DFT results

With r2SCAN, we obtain for Mg5CuAg6 [Immm] a nearest neighbours (Cu–Ag) of 2.70 Å and a nearest neighbours (Mg–Ag) of 2.78 Å.

With r2SCAN, we obtain for Y3RhIr2Zn2In [Amm2] a nearest neighbours (Rh–Zn) of 2.65 Å, a nearest neighbours (Rh–In) of 2.69 Å, a nearest neighbours (Ir–Zn) of 2.73 Å, a nearest neighbours (Y–Rh) of 2.80 Å and a nearest neighbours (Y–Ir) of 2.88 Å.

With r2SCAN+U, we obtain for Hg3NpSe2Cl6 [C2/m] a nearest neighbours (Hg–Se) of 2.54 Å and a nearest neighbours (Np–Cl) of 2.60 Å.

With r2SCAN, we obtain for SrRhPdSb2 [P4/nmm] a nearest neighbours (Pd–Sb) of 2.64 Å, a nearest neighbours (Rh–Sb) of 2.65 Å and a nearest neighbours (Sr–Pd) of 3.49 Å.

Calculations on Th4NpS10 [I4/m] with r2SCAN yield a nearest neighbours (Np–S) of 2.84 Å and a nearest neighbours (Th–S) of 2.88 Å.

With r2SCAN+rVV10, we obtain for C6H10HgO2 [P2_1/c] a nearest neighbours (H–C) of 1.09 Å, a nearest neighbours (C–O) of 1.23 Å and a nearest neighbours (Hg–C) of 2.14 Å.

Calculations on CrMnPtZn [F-43m] with r2SCAN yield a nearest neighbours (Cr–Mn) of 2.64 Å, a nearest neighbours (Mn–Pt) of 2.64 Å and a nearest neighbours (Pt–Zn) of 2.64 Å.

With r2SCAN, we obtain for Mg3Pd3In [R-3m] a nearest neighbours (Mg–Pd) of 2.74 Å and a nearest neighbours (Pd–In) of 2.74 Å.

With r2SCAN+rVV10, we obtain for C4H8F2O6Pb2S2 [C2/c] a nearest neighbours (H–C) of 1.09 Å, a nearest neighbours (O–S) of 1.47 Å and a nearest neighbours (Pb–F) of 2.47 Å.

Calculations on Ti4GeSiC2 [P-6m2] with r2SCAN yield a nearest neighbours (Ti–C) of 2.11 Å, a nearest neighbours (Ti–Si) of 2.68 Å and a nearest neighbours (Ti–Ge) of 2.73 Å.

With r2SCAN, we obtain for MgIr2Ge [Cmcm] a nearest neighbours (Ir–Ge) of 2.48 Å and a nearest neighbours (Mg–Ir) of 2.79 Å.

With r2SCAN, we obtain for Sm9Ga4 [I4/m] a nearest neighbours (Sm–Ga) of 2.98 Å.